First-principles data

fluorinated monoclinic HfO2(001) with 7.6 × 10¹⁴ bridging F atoms/cm², F atom (bonded to B) of intact adsorbed BF3, adsorbate coverage of 0.95 per nm² | r²SCAN ΔSCF on r²SCAN+rVV10 geometries (remark: not checked against measurements; one of several forms of this termination; the surface is metastable, as it has a lower form) | ΔBE(F 1s) vs. F bonded to B in BF3(g): -2.82 eV | ΔBE_initial(F 1s) vs. F bonded to B in BF3(g): -1.32 eV | F 1s core-level shift minus its initial-state part, relative to F bonded to B in gas-phase BF3: -1.50 eV